Calculated properties

Compound & Case & Theory & Hydrogen–hydrogen bond length in the adsorbate [Å] \\
\hline
H$_{2}$ adsorbed on Si-terminated PtSi(011) (b < a < c) precovered with 6.3 Cl nm⁻² & in-plane cell area 1.58 nm² & rev-vdW-DF2 & 0.75 \\